Task: estimate the HISS result for O_i near the Al2O3/4H-SiC(0001) interface (0.4 Å into the amorphous Al2O3 from interface 2, the C face, (000-1), of 4H-SiC against Al2O3, bonded to 1 C + 2 Si at charge +2, bonded to 1 Al + 1 C at charge -2) (remark: one site in one model; its depth differs with its charge; the same calculation in HSE06 missed its lab check).
Answer: +2/0 trap level above the valence band edge of 4H-SiC 0.39 eV

Q: What does transition-state theory on r²SCAN+rVV10 give for the ligand transfer F* + Hacac → acac* + HF, which hands acac to a top Al atom (originally bonded to 5 F) on non-crystalline AlF3 (periodic surface cell, 1.39 nm² in area) (remark: this method missed its lab check on barriers; a higher saddle may lie on the way; a lower path may exist; one site of one small amorphous model; the barrier may be largely the molecule's release from another site; the products lie above the transition state)?
A: The log10 of the unimolecular rate constant in s⁻¹ at 150 °C, adsorbed state to transition state is -6.0, the log10 of the unimolecular rate constant in s⁻¹ at 250 °C, adsorbed state to transition state is -2.3 and the log10 of the unimolecular rate constant in s⁻¹ at 350 °C, adsorbed state to transition state is 0.3.

Q: What does HSE06 on r²SCAN geometries give for a Ga atom (bonded to 5 O; 2.80 Å from the defect) at interstitial H (charge -1; as H on metal; nearest metals Ga at 1.7 Å, Zn at 1.8 Å, Ga at 2.8 Å, Ga at 3.0 Å and Ga at 3.1 Å) in non-crystalline In–Ga–Zn oxide with [In]:[Ga]:[Zn] = 1:4:1 (remark: such values missed their lab check; a learned potential made the glass; usually not the lowest form at this charge)?
A: The ⁷¹Ga quadrupolar coupling constant C_Q is -15.1 MHz.

Q: What does DD-RSH-CAM give for interstitial P in rhombohedral Bi2Se3 (R-3m) (remark: a lower state may be missing; spin-orbit coupling matters here, and is left out; a charge may not be stable; an unsure finite-size correction; this method missed its lab check)?
A: The (+3/+5) charge transition level above the VBM is 0.15 eV and the (+3/+5) charge transition level below the CBM is 0.59 eV.

Q: What does r²SCAN molecular dynamics give for one impact of a neutral 5 eV Cl atom on 1L-WS2 (impinging along the normal 0.1 Å from the topmost W atom, passing 1.77 Å and 1.80 Å from top-layer S atoms, 0 K substrate, depth positive below the host's top atom, negative above) (remark: one trajectory, not a mean)?
A: The potential energy gain after 95.7 fs is 1.12 eV, the potential energy gain after 113.1 fs is 1.12 eV, the potential energy gain after 130.5 fs is 1.46 eV, the potential energy gain after 148.6 fs is 0.96 eV and the potential energy gain after 190.2 fs is 1.75 eV.

Task: estimate the detailed balance with unit sticking on rev-vdW-DF2 result for Al(CH3CH(CH2)CH3)2Cp adsorbed on Al/Cu-terminated θ-CuAl2(101) (remark: this method missed its lab check on binding energies).
Answer: base-10 logarithm of the desorption rate constant in s⁻¹ at 200 °C 4.1, base-10 logarithm of the desorption rate constant in s⁻¹ at 300 °C 6.7 and base-10 logarithm of the desorption rate constant in s⁻¹ at 400 °C 8.4

Task: estimate the DFT-r2SCAN result for interstitial H in amorphous In-Ga-Sn-O with an In:Ga:Sn atomic ratio of 4:1:1 (mean of the values at the individual sites) (remark: a learned potential made the glass; probably too shallow; leaves out levels buried in the valence band, so may be too shallow).
Answer: position of the filled H Kohn–Sham state relative to the CBM at charge -1 -0.81 eV

Q: What does r²SCAN+rVV10 give for the band of the antisymmetric Hf-N stretch of N bonded to two C and Hf (mixed with the rock of CH3 bonded to N; symmetric N-C stretch of CH3 bonded to N; one mode per cell) at the reacting site after the step Ge-O-H* + Hf(NMe2)4 → Ge-O-Hf(NMe2)3* + HNMe2 (earlier: GeCl4 binds at O-H and loses Cl as HCl, then H2O replaces the grafted group's Cl with OH, releasing HCl (three times)) on α-cristobalite SiO2(101) slab bearing 4.9 single silanols (≡Si-OH) per square nanometer of surface (computational cell 1.6 nm² in area) (remark: the product may have lower forms)?
A: The average bond length for the stretching mode is 2.029 Å, the Cartesian interatomic force constant along the bond is 18.2 eV/Å² and the weight of the assigned motion in the band is 42 %.